TaRhCoZn (I-4m2), under 10 GPa pressure
functional: PBEsol
lowest optical phonon at the zone centre (negative if imaginary): 155.6 cm⁻¹

Nb5Hf (C2/m), -0.5% uniaxial deformation along [100]
functional: PBEsol
lowest optical phonon at the zone centre (negative if imaginary): 93.91 cm⁻¹

ordered Mg0.75Zn0.25O (R-3m)
functional: PBEsol
lowest optical phonon at the zone centre (negative if imaginary): 126.2 cm⁻¹
mean lattice thermal conductivity at 300 K: 11.13 W/(m K)
lattice thermal conductivity across the c axis at 300 K: 13.98 W/(m K)
lattice thermal conductivity along the c axis at 300 K: 5.424 W/(m K)
mean lattice thermal conductivity at 300 K with a single isotope of each element: 11.60 W/(m K)

Pb3CdSn2S6 (Amm2)
functional: MACE-MPA-0 (machine-learned potential)
lowest optical phonon at the zone centre (negative if imaginary): -95.05 cm⁻¹

tetragonal SrHfO3, +4.5% (100) biaxial strain
functional: PBEsol
lowest optical phonon at the zone centre (negative if imaginary): -59.26 cm⁻¹
mean electronic relative permittivity: 4.507
long-wavelength refractive index (mean over directions): 2.123

MgZn2In2O6 (R3m)
functional: MACE-MPA-0 (machine-learned potential)
lowest optical phonon at the zone centre (negative if imaginary): 54.01 cm⁻¹

SrCd3O4 (Pm-3m), on the lattice of Cd3HgO4
functional: r2SCAN
lowest optical phonon at the zone centre (negative if imaginary): 99.03 cm⁻¹

CaPtZn2 (P4/mmm)
functional: optPBE-vdW
lowest optical phonon at the zone centre (negative if imaginary): -33.50 cm⁻¹

Pb2Fe2OS2F2 (I4/mmm), (001) plane strained biaxially by -3%, remaining dimensions unchanged
functional: r2SCAN
remark: doubtful: the run may have ended in a false, metastable or unconverged electronic or spin state
lowest optical phonon at the zone centre (negative if imaginary): 49.53 cm⁻¹

Rb6OPo2 (P-3m1)
functional: PET-MAD-S 1.6 (machine-learned potential)
lowest optical phonon at the zone centre (negative if imaginary): 29.28 cm⁻¹

Ag2CuMg (Pmm2)
functional: HSE03
lowest optical phonon at the zone centre (negative if imaginary): 96.77 cm⁻¹

K2SrIn (P4/mmm)
functional: PET-OMat-S (machine-learned potential)
lowest optical phonon at the zone centre (negative if imaginary): 37.00 cm⁻¹

NbCu3 (Pm-3m)
functional: PBEsol
lowest optical phonon at the zone centre (negative if imaginary): 89.04 cm⁻¹

ordered In0.5Al0.5P0.5Sb0.5 (Pmm2), with the lattice vectors of InGaPSb
functional: PBEsol
lowest optical phonon at the zone centre (negative if imaginary): 30.12 cm⁻¹

ordered Mg0.25Hg0.25Zn0.25Cd0.25Te (Cm)
functional: PBEsol
lowest optical phonon at the zone centre (negative if imaginary): 23.96 cm⁻¹

ordered AgIn0.5Ga0.5O2 (P-6m2)
functional: PBEsol
lowest optical phonon at the zone centre (negative if imaginary): 17.68 cm⁻¹
mean lattice thermal conductivity at 300 K: 11.76 W/(m K)
lattice thermal conductivity across the c axis at 300 K: 10.18 W/(m K)
mean lattice thermal conductivity at 300 K with a single isotope of each element: 11.83 W/(m K)

CdSc3N (Pm-3m)
functional: MACE-MPA-0 (machine-learned potential)
lowest optical phonon at the zone centre (negative if imaginary): 141.3 cm⁻¹

half-Heusler ZrPdSn, -1% (111) biaxial strain
functional: r2SCAN
lowest optical phonon at the zone centre (negative if imaginary): 175.4 cm⁻¹

Mg4NiCu (I422)
functional: PET-OMat-S (machine-learned potential)
lowest optical phonon at the zone centre (negative if imaginary): 100.8 cm⁻¹

BeMg3TeS3 (R3m)
functional: HSE12
lowest optical phonon at the zone centre (negative if imaginary): 98.32 cm⁻¹

cubic KTaO3, +2.4% shear deformation between [001] and [110]
functional: r2SCAN
remark: doubtful: two programs disagree under PBEsol
lowest optical phonon at the zone centre (negative if imaginary): -43.84 cm⁻¹

Ni4ZnCuAl2 (Cmmm)
functional: PBEsol
lowest optical phonon at the zone centre (negative if imaginary): 88.31 cm⁻¹

TiPtHg (P4/nmm), with the lattice vectors of TiPtAu
functional: PBEsol
lowest optical phonon at the zone centre (negative if imaginary): 52.51 cm⁻¹

orthorhombic BeSiN2, under 10 GPa pressure
functional: r2SCAN
lowest optical phonon at the zone centre (negative if imaginary): 304.4 cm⁻¹
mean electronic relative permittivity: 4.246
long-wavelength refractive index (mean over directions): 2.061

L12 HfPt3 (Pm-3m)
functional: optB88-vdW
lowest optical phonon at the zone centre (negative if imaginary): 106.4 cm⁻¹

Ti3Ta3Si4 (Amm2)
functional: PBEsol
lowest optical phonon at the zone centre (negative if imaginary): 89.35 cm⁻¹
electron-phonon coupling constant λ: 0.224
electrons' mean free path at 300 K: 10.83 nm

A15 V3Al
functional: PBEsol
lowest optical phonon at the zone centre (negative if imaginary): 40.14 cm⁻¹

Co2Fe3 (C2/m)
functional: PET-OMat-S (machine-learned potential)
lowest optical phonon at the zone centre (negative if imaginary): 150.7 cm⁻¹

ZrScRh10 (C2/m), -0.75% uniaxial deformation along [100]
functional: PBEsol
lowest optical phonon at the zone centre (negative if imaginary): 93.83 cm⁻¹

PdSn (P6_3/mmc), with the lattice vectors of AuSn
functional: HSE06
lowest optical phonon at the zone centre (negative if imaginary): 61.63 cm⁻¹

ordered PbSe0.5Te0.5 (Pmm2), +2.4% strain along the [010] axis, no transverse cell relaxation
functional: HISS
lowest optical phonon at the zone centre (negative if imaginary): -61.70 cm⁻¹

Heusler TiFe2Si
functional: LDA
lowest optical phonon at the zone centre (negative if imaginary): 303.5 cm⁻¹